Compound; Space group; Method; Result
La2PdPt; Amm2; r²SCAN; "reflectance (450 nm) 43 %; reflectance (550 nm) 44 %; reflectance (633 nm) 51 %; reflectance (650 nm) 50 %"
orthorhombic In1 S6 Y3; Cmc2₁; HSE06; theoretical band gap 3.02 eV
Ca2MnFeO5; Pnma; r2SCAN+U; "mean Bader basin volume (Ca) 11.6 Å³; mean Bader basin volume (Mn) 7.6 Å³; mean Bader basin volume (Fe) 10.0 Å³; mean Bader basin volume (O) 14.0 Å³"
CsKSb2O4; C2; r2SCAN with spin–orbit coupling; "valence spin splitting 0.00 meV; conduction spin splitting 15 meV"
monoclinic Ag2 Cd1 S3 Se1 Si1; Cm; r²SCAN; "shear modulus 16.4 GPa; Young's modulus 45.1 GPa; Poisson ratio 0.37; density 4.79 g/cm³; hydrostatic bulk modulus 59.0 GPa; universal anisotropy index 0.53"
trigonal Br2 Eu2 Se1; P3̄m1; r2SCAN+rVV10; "nearest neighbours (Eu–Br) 3.00 Å; nearest neighbours (Eu–Se) 3.07 Å"
Rb3CaNi2F9; P-3m1; HSE06; theoretical least direct gap 6.51 eV
Ag9Au2Sb; P4/mmm; r²SCAN; energy of formation -0.02 eV per atom
monoclinic Cs1 Na1 S4 W1; P2₁/m; r2SCAN+rVV10; "mean Bader basin volume (Cs) 38.1 Å³; mean Bader basin volume (Na) 9.9 Å³; mean Bader basin volume (W) 14.8 Å³; mean Bader basin volume (S) 34.6 Å³"
cubic Ir1 Mg1 Rh1 Si1; F4̄3m; r²SCAN; energy of formation -0.70 eV per atom
hexagonal La1 Pd4 Sn2 Y1; P6̄m2; r²SCAN; "unscreened plasma energy of free electrons 4.78 eV; least unscreened plasma energy over polarisations 3.36 eV; lowest plasmon 12.47 eV; plasmonic quality −ε1/ε2 at 633 nm 0.60; sunlight absorbed by an opaque piece 42 %; daylight through a 10 nm film 55 %"
tetragonal Ce5 Na1 Te8; I4̄; r2SCAN+rVV10; "energy above hull 0.0 meV/atom; cohesive energy 4.76 eV/atom; density 6.57 g/cm³; formation energy with spin-orbit coupling -1.682 eV/atom"
monoclinic C1 Cl4 I1 La4; C2/m; HSE06; theoretical band gap 0.00 eV
orthorhombic Au2 Cu1 Ni1; Cmmm; r²SCAN; "mean Bader charge (Ni) 0.31 e; mean Bader charge (Cu) 0.39 e; mean Bader charge (Au) -0.35 e"
rhombohedral Cu1 Mg1 O12 P3 Ti1; R3c; r²SCAN; net moment 0.00 μB per atom
tetragonal Ag4 In3; I4/mmm; r²SCAN; "absorption of a small sphere in water (400 to 700 nm) 9.0 μm²/μm³; absorption of a small sphere in water (700 to 1350 nm) 2.5 μm²/μm³"
tetragonal In1 Mg2 Pd2 Sc5; P4/mbm; r²SCAN; "mean Bader basin volume (Sc) 14.2 Å³; mean Bader basin volume (Mg) 18.1 Å³; mean Bader basin volume (Pd) 38.5 Å³; mean Bader basin volume (In) 40.1 Å³"
Cr5MnRh6; Cmmm; r²SCAN; "plasma frequency 4.33 eV; rms Fermi velocity 3.11 ×10⁵ m/s; resistivity times mean free path 9.07 ×10⁻¹⁶ Ω m²; lowest plasma frequency 4.11 eV; highest plasma frequency 4.46 eV; resistivity times mean free path along best axis 8.47 ×10⁻¹⁶ Ω m²"
orthorhombic B1 Ti1 W1; Cmcm; r²SCAN; states at the Fermi level 0.45 per eV per atom
cubic Na2 P1 Pd6; Fm3̄m; r²SCAN; "interband ε2 (3 eV) 12; interband ε2 (5 eV) 6.1"
monoclinic Mg1 Na2 Se4 Zn2; C2/m; r²SCAN; distance to the next valence band 0.57 eV
orthorhombic Bi5 La2 Sn1; Cmmm; r2SCAN+rVV10; states at the Fermi level 0.54 per eV per atom
orthorhombic Cd1 Cl6 Cs1 Pu1; Imma; r2SCAN+U; "mean Bader basin volume (Cs) 43.7 Å³; mean Bader basin volume (Cd) 15.9 Å³; mean Bader basin volume (Pu) 20.8 Å³; mean Bader basin volume (Cl) 34.4 Å³"
tetragonal Au2 Hf1 Pd6; P4₂/mnm; r²SCAN; states at Fermi level with spin-orbit coupling 0.38 per eV per atom
Y4Cu3Bi8; P-4m2; r2SCAN+rVV10; "states at the Fermi level per eV per atom of its element (Y 4d) 0.30; states at the Fermi level per eV per atom of its element (Cu 3d) 0.075; states at the Fermi level per eV per atom of its element (Bi 6s) 0.024; states at the Fermi level per eV per atom of its element (Bi 6p) 0.34"
orthorhombic Ba1 Mn1 Sr1 Te3; Pnma; r2SCAN+rVV10; "hole mass (along c) 1.0 m_e; hole mass (along a) 1.7 m_e; hole mass (along b) 4.5 m_e"
cubic F6 Fr2 K1 Zn1; Fm3̄m; r²SCAN; "site moments (Zn) 0.27 μB; site moments (F) 0.12 μB"
tetragonal Ce1 O1 Sb1 Zn1; P4/nmm; r²SCAN; "mean Bader basin volume (Ce) 19.9 Å³; mean Bader basin volume (Zn) 15.8 Å³; mean Bader basin volume (Sb) 34.6 Å³; mean Bader basin volume (O) 13.5 Å³"
tetragonal Al1 Co8; I4/mmm; r²SCAN; "mean Bader basin volume (Co) 11.8 Å³; mean Bader basin volume (Al) 5.7 Å³"
monoclinic C₅H₆OS; P2₁/c; r2SCAN+rVV10; "field gradient Vzz (O) 17.4 ×10²¹ V/m²; field gradient's asymmetry (O) 0.76; quadrupole coupling size (O) 10.8 MHz; highest NQR line (O) 2.97 MHz; field gradient Vzz (S) 16.9 ×10²¹ V/m²; field gradient's asymmetry (S) 0.66"
tetragonal H2 O5 Pa2 Rb3; I4/mmm; HSE06; sizes of the largest moments within atomic spheres (Pa) 0.39 μB
tetragonal Cr1 Mn1 Ti1 V1; P4mm; r²SCAN; net moment 0.49 μB per atom